When LiCo3Ni4Si14 in Immm, no. 71 (spin-orbit: if heavy) is calculated with phonons alone in r²SCAN, at 300 K, the phonon-limited electrical resistivity at 300 K (r2SCAN, including any spin-orbit correction) is 7.44 μΩ·cm and the electron mean free path λ (300 K) is 32.3 nm. When hafnium indium carbide MAX phase (spin-orbit: if heavy) is calculated with the Boltzmann equation for a metal (on r²SCAN's electron-phonon coupling, with PBEsol's spin-orbit correction), the phonon-limited electrical resistivity at 300 K (r2SCAN, including any spin-orbit correction) is 12.99 μΩ·cm, the phonon-limited electrical resistivity at 300 K in the lowest-resistivity direction is 9.40 μΩ·cm, the resistivity anisotropy ρ_max/ρ_min is 5.84, the r2SCAN electron mean free path at 300 K, including any spin-orbit correction is 15.6 nm, the Drude relaxation time at 300 K (r2SCAN, with any spin-orbit correction) is 22.3 fs and the ρ(300 K) for 8 nm × 8 nm wire (r2SCAN, SOC-corrected where applicable) is 18.9 μΩ·cm. We ran the Boltzmann equation for a metal (on r²SCAN's electron-phonon coupling, with PBEsol's spin-orbit correction) on Ta5W4B2 in Cmmm, no. 65 (spin-orbit: if heavy) and found that its phonon-limited electrical resistivity at 300 K (r2SCAN, including any spin-orbit correction) is 8.58 μΩ·cm, its phonon-limited electrical resistivity at 300 K in the lowest-resistivity direction is 6.32 μΩ·cm, its resistivity anisotropy ρ_max/ρ_min is 3.43, its r2SCAN electron mean free path at 300 K, including any spin-orbit correction is 17.3 nm, its Drude relaxation time at 300 K (r2SCAN, with any spin-orbit correction) is 20.3 fs and its ρ(300 K) for 8 nm × 8 nm wire (r2SCAN, SOC-corrected where applicable) is 17.1 μΩ·cm. We ran the Boltzmann equation for a metal (on r²SCAN's electron-phonon coupling, with PBEsol's spin-orbit correction) on Cs2Au5In8 in P-3m1 (spin-orbit: if heavy) and found that its phonon-limited electrical resistivity at 300 K (r2SCAN, including any spin-orbit correction) is 37.79 μΩ·cm, its phonon-limited electrical resistivity at 300 K in the lowest-resistivity direction is 25.27 μΩ·cm, its resistivity anisotropy ρ_max/ρ_min is 170.08, its r2SCAN electron mean free path at 300 K, including any spin-orbit correction is 8.6 nm, its Drude relaxation time at 300 K (r2SCAN, with any spin-orbit correction) is 10.5 fs and its ρ(300 K) for 8 nm × 8 nm wire (r2SCAN, SOC-corrected where applicable) is 40.1 μΩ·cm. We ran the Boltzmann equation for a metal (on r²SCAN's electron-phonon coupling, with PBEsol's spin-orbit correction) on Hf4Al4C7 in P-3m1, no. 164 (spin-orbit: if heavy) and found that its phonon-limited electrical resistivity at 300 K (r2SCAN, including any spin-orbit correction) is 29.42 μΩ·cm, its phonon-limited electrical resistivity at 300 K in the lowest-resistivity direction is 20.19 μΩ·cm, its resistivity anisotropy ρ_max/ρ_min is 17.14, its r2SCAN electron mean free path at 300 K, including any spin-orbit correction is 14.0 nm, its Drude relaxation time at 300 K (r2SCAN, with any spin-orbit correction) is 24.2 fs and its ρ(300 K) for 8 nm × 8 nm wire (r2SCAN, SOC-corrected where applicable) is 41.0 μΩ·cm. When Ti4MoN4 in I4/m, no. 87 (spin-orbit: if heavy) is calculated with phonons alone in r²SCAN, at 300 K, the phonon-limited electrical resistivity at 300 K (r2SCAN, including any spin-orbit correction) is 31.77 μΩ·cm and the r2SCAN electron mean free path at 300 K, including any spin-orbit correction is 5.9 nm. When AlB2-type ThAl2 (spin-orbit: if heavy) is calculated with the Boltzmann equation for a metal (on r²SCAN's electron-phonon coupling, with PBEsol's spin-orbit correction), the phonon-limited electrical resistivity at 300 K (r2SCAN, including any spin-orbit correction) is 24.87 μΩ·cm, the electrical resistivity due to phonon scattering at 300 K in the direction of highest conductivity (r²SCAN plus any spin-orbit coupling correction) is 21.99 μΩ·cm, the resistivity anisotropy ρ_max/ρ_min (r2SCAN, with any spin-orbit correction) is 1.53, the r2SCAN electron mean free path at 300 K, including any spin-orbit correction is 31.9 nm, the Drude relaxation time at 300 K (r2SCAN, with any spin-orbit correction) is 60.7 fs and the ρ(300 K) for 8 nm × 8 nm wire (r2SCAN, SOC-corrected where applicable) is 91.3 μΩ·cm. When Zr2Rh in I4/mmm, no. 139 (spin-orbit: if heavy) is calculated with phonons alone in r²SCAN, at 300 K, the phonon-limited electrical resistivity at 300 K (r2SCAN, including any spin-orbit correction) is 32.75 μΩ·cm and the r2SCAN electron mean free path at 300 K, including any spin-orbit correction is 4.8 nm.